Task: estimate the DFT (PBEsol) result for GeTiO4 (Pmmm).
Answer: electron band mass 0.53 m_0

Task: estimate the DFT (r2SCAN) result for FeNi2GeO6 (R3).
Answer: maximum site-projected spin moment 3.990 μB

Task: estimate the r2SCAN+SOC result for Sn replacing Al (Sn_Al) in LaPt3Al2 (P6/mmm) (1 out of 12).
Answer: mean density of states in a window of roughly ±0.4 eV centred on EF 0.361 states/eV per atom

Q: What does r2SCAN+rVV10 give for La4Ni6Pt2SiGe7 (I-42m)?
A: The atomic volume is 17.3 Å³ per atom.

Q: What does PET-OMat-S (machine-learned potential) give for neutral vanadium on the Ta site in TaNb4VN6 (R3) (vs. pure elements, 48 atoms/cell)?
A: The formation enthalpy is 0.44 eV.

Task: estimate the hybrid DFT (HSE06) result for a neutral Pb-on-Ti antisite in Ba3Ti2PbO9 (P-3m1) (30-atom cell, from the pure elements).
Answer: formation enthalpy 8.09 eV

Q: What does hybrid DFT (HSE06) give for a (11-20)-oriented Cd3STe2 surface (P3m1) (t_film = 6.6 Å)?
A: The avg. NN distance rNN is 2.644 angstrom, the separation of the film's two opposite outermost atomic planes is 5.069 angstrom and the smallest interatomic separation is 2.470 angstrom.

Q: What does hybrid DFT (HSE06) give for a (010) slab of Ba3Cu2O5 (around 8 Å in thickness, indices relative to the ordered structure's axes, outermost Ba exchanged for Pb) (remark: doubtful)?
A: The ionization potential (IP) is 4.20 eV.

Q: What does DFT (PBEsol) give for a (100)-oriented Cu3Ge surface (I4/mmm) (t_film = 14.7 Å) (remark: doubtful)?
A: The mean density of states in a window of roughly ±0.2 eV centred on EF is 0.366 states/eV per atom.

Task: estimate the DFT (r2SCAN) result for a (11-20) slab of In2AuCoSb2 (around 9 Å in thickness, indices relative to the ordered structure's axes, outermost In exchanged for Ga).
Answer: mean density of states in a window of roughly ±0.2 eV centred on EF 0.488 states/eV per atom

Task: estimate the DFT-LDA result for N substituting for Se (3-fold site) in Mo3Se4 (R-3) (1 in 16) (remark: doubtful: it includes the strain energy of another functional's geometry).
Answer: substitution energy 1.03 eV

Task: estimate the PET-OMat-S (machine-learned potential) result for a (100)-oriented ordered La2S0.5Se2.5 surface (Immm) (t_film = 6.5 Å).
Answer: E_surf 0.82 J/m2

Q: What does M05-2X give for Cd substituting for In in Y2ScInN4 (Pmm2) (1 in 4) (remark: doubtful: the k-mesh, or the interpolation on it, may be too coarse)?
A: The calculated maximum gap around the Fermi energy is 3.120 eV, the total spin moment ms of the cell is 0.000 μB and the maximum site-projected spin moment is 0.000 μB.

Q: What does DFT (r2SCAN) give for a (11-20)-oriented GeSi6C surface (R3m) (t_film = 9.2 Å)?
A: The avg. NN distance rNN is 2.169 angstrom, the separation of the film's two opposite outermost atomic planes is 8.331 angstrom and the smallest interatomic separation is 1.787 angstrom.

Task: estimate the hybrid DFT (HSE06) result for W replacing Ta (W_Ta) (site 4 of 4) in Ta4Cr2C3 (P3m1) (1 out of 16).
Answer: mean density of states in a window of roughly ±0.4 eV centred on EF 0.310 states/eV per atom

In experiments on Cu2ZnSiTe4 (I-42m), the band gap is 1.47 eV (tetragonal).
Q: What does DD-RSH-CAM give for stannite-type Cu2ZnSiTe4?
A: The calculated maximum gap around the Fermi energy is 1.119 eV and the calculated HOMO-LUMO energy gap ΔEHL is 1.119 eV.

Task: estimate the DFT (PBEsol) result for a (100)-oriented AgCuIn2Se4 surface (I-42m) (t_film = 8.9 Å).
Answer: electron affinity 5.19 eV

Q: What does rVV10 give for Si replacing S (Si_S) (site 3 of 4) in 6R-TaS2 (1 out of 16)?
A: The substitution energy is 3.77 eV.

Task: estimate the PET-OMat-S (machine-learned potential) result for Ru2Ni3Pt5Pd2 (Imm2).
Answer: bulk modulus K 218 GPa

Q: What does DFT (PBEsol) give for the (100) surface of CsNaHgTe2 (I-4m2) (7.1 Å film)?
A: The E_surf is 0.33 J/m2.

Q: What does r2SCAN+rVV10 give for Al substituting for Zn (12-fold site) in Sc2Cu2Zn3 (C2/m) (1 in 12) (remark: doubtful: it includes the strain energy of another functional's geometry)?
A: The substitution energy is -0.22 eV.

Q: What does optB88-vdW give for Cl substituting for O in SrScPO (Pmc21) (1 in 8)?
A: The calculated maximum gap around the Fermi energy is 1.117 eV and the calculated HOMO-LUMO energy gap ΔEHL is 0.000 eV.

Q: What does DFT (PBEsol) give for Al replacing Si (Al_Si) in Ag2CuSiS4 (I-4) (1 out of 4)?
A: The mean density of states in a window of roughly ±0.4 eV centred on EF is 0.563 states/eV per atom.

Measurements on K2S2O5 (P21/m) find a formation enthalpy of -1517.5 kJ/mol, or -1.7475 eV/atom (K0_1 type, 298 K).
Q: What does DFT (r2SCAN) give for K2S2O5 (P21/m)?
A: The enthalpy of formation is -1.70 eV atom⁻¹.